Simulation summary

Sc₂Pd₃Pt (R3̄m, #166), keeping the Sc₂Co₃Pt lattice | r²SCAN | softest optical mode frequency at q = 0 (negative if unstable): -109.0 1/cm
Al6N2P3As (P3m1) | MACE-MPA-0 (machine-learned potential) | softest optical mode frequency at q = 0 (negative if unstable): 52.27 1/cm
AuCu₄Ag (F4̄3m, #216) | r²SCAN | softest optical mode frequency at q = 0 (negative if unstable): 70.34 1/cm
ScSeF (C2/m, #12) | r²SCAN+D3(BJ) | softest optical mode frequency at q = 0 (negative if unstable): 89.95 1/cm
TaNi₃Al₂ (P4/mmm, #123) | GGA-PBEsol | softest optical mode frequency at q = 0 (negative if unstable): 114.7 1/cm | phonon contribution to the basal-plane electrical resistivity at 300 K: 11.68 μΩ·cm | phonon-limited electrical resistivity ρc at 300 K: 16.49 μΩ·cm | electronic mean free path at T = 300 K: 7.517 nm
zincblende HgTe, biaxially strained by +2.4% in the (001) plane, cell otherwise fixed | PET-MAD-S 1.6+D3(BJ) (machine-learned potential) | softest optical mode frequency at q = 0 (negative if unstable): 91.44 1/cm
Ir₂Al₃ (I4/mmm, #139) | GGA-PBEsol | softest optical mode frequency at q = 0 (negative if unstable): 112.6 1/cm
CaY₂Te₃ (P3̄m1, #164) | HSE | softest optical mode frequency at q = 0 (negative if unstable): 78.71 1/cm